Computed values

formula & case & functional & TS Al···C distance (bond cleavage) [Å] & magnitude of the imaginary frequency at the transition state in the rigid-slab approximation [cm-1] & net atomic Bader charges summed over the adsorbate in the transition state [e] & ZPE difference between transition state and initial state [eV] \\
\hline
loss of CH$_3$ from adsorbed Al(acac)(CH$_3$), giving Al(acac)* and CH$_3$*, on Pt(111) & acac: acetylacetonate & rev-vdW-DF2 & 2.65 & 73 & 1.29 & -0.01 \\
the reaction Al(C2H5)* → Al* + C2H5* on Al/Ru-terminated RuAl(110) & - & rev-vdW-DF2 & 2.47 & 174 & 0.70 & -0.06 \\
reaction Al(CH3CH(CH2)CH3)(acac)* → Al(acac)* + CH3CH(CH2)CH3* on Al-terminated Ni2Al3(10-11) & acac: acetylacetonate & rev-vdW-DF2 & 2.31 & 98 & -2.32 & 0.00 \\
Al(C$_2$H$_5$)I* splitting into AlI* and C$_2$H$_5$* on the (110) facet of D0₂₃-ZrAl$_3$, Al-terminated & - & rev-vdW-DF2 & 2.51 & 61 & -0.83 & -0.03 \\